Compound, Space group, System, Functional, Remark, Result
decomposition of adsorbed SiF3CH3 to adsorbed SiF2CH3 and adsorbed F on silicon-terminated HfSi(210) (indexed with b < c < a), -, -, rev-vdW-DF2, this method missed its lab check; DFT didn't follow the whole path, activation energy (E_a) relative to the adsorbed reactant state 0.41 eV; energy of the activated complex relative to the reactant in the gas phase -0.16 eV
Si(100)-(2×1):Br with one Br on each dimer atom, -, "etch step (*Si)2(*SiBr)SiBr + F(g) → (*Si)2SiBrF + *SiBr• (F• breaking the Si-Si dimer bond), surface area of 1.18 nm² per cell", HSE06-D3(BJ)//r2SCAN+rVV10, not checked against measurements; other bonds change too, reaction energy with the separated reactants as the zero of energy -3.02 eV
the reaction Rh(MeCp)(chd)* → Rh(chd)* + (MeCp)* on Rh(111) precovered with 7.6 O per nm², -, "1.57 nm² cell, chd: 1,3-cyclohexadiene", rev-vdW-DF2, this method missed its lab check on clean surfaces' barriers; the layer has a lower arrangement that the search missed; the search may have missed a lower arrangement of the layer; any barrier to entering the layer is left out, energy of the activated complex relative to the reactant in the gas phase -0.05 eV
NaCl-type AlN with 8.33% Mg and 4.17% V substitution on the cation sublattice, -, "cell and ions relaxed to zero stress, single Al42Mg4V2N48 SQS cell", r2SCAN, the same calculation in HSE06 missed its lab check, theoretical VBM–CBM gap (counting any defect levels) 0.74 eV
clean Ir(111) surface, -, "band of the rock of CH3 bonded to Si (mixed with the antisymmetric Si-C stretch of CH3 bonded to Si; the 2nd highest in wavenumber of 3 such; 2 modes per cell) at the reacting site before the step Cl* + SiMe3* → SiMe3Cl (earlier: SiMe3Cl dissociates at its bond to Cl), in-plane cell area of 1.0 nm²", r2SCAN+rVV10, such values missed their lab check in r2SCAN+rVV10, harmonic band position averaged over modes with intensities as weights 728 cm^-1
Ga-Zn-O in the amorphous phase (Ga:Zn at. ratio 1:2), -, "O atom (bonded to 1 Ga and 3 Zn at 1.84 to 2.14 Å), quenched sample no. 7, free of defects", HSE06 on r2SCAN geometries, "such values missed their lab check; a learned potential made the glass; the sign means little, as η is near 1", ¹⁷O quadrupolar coupling constant C_Q 3.90 MHz
ordered In0.25Al0.75As, #215, "aluminum-site iron (FeAl), ordered phase of the alloy", HSE06, -, distance between Fe and its nearest neighbor As in the 0 charge state 2.46 Å; off-centre displacement of the Fe atom at charge 0 0.00 Å; distance between Fe and its nearest neighbor As in the -1 charge state 2.49 Å; off-centre displacement of the Fe atom at charge -1 0.00 Å
"antipolar orthorhombic (Pbca) Hf0.5Zr0.5O2 doped with 12.5 cat.% Sc, charge-compensated by oxygen vacancies on 3.12% of the O sites", -, "in-plane cell vectors of the polar phase's (111) plane scaled by 0% biaxial strain, own orientation of lowest energy, one special quasi-random Hf14Zr14Sc4O62 cell", HSE06 on r2SCAN+rVV10 geometries, not checked against measurements, "HOMO energy relative to the polar Pca2_1 film, anion-aligned -0.10 eV; lowest unoccupied level relative to that of the polar Pca21 film, aligned at the anions -0.04 eV"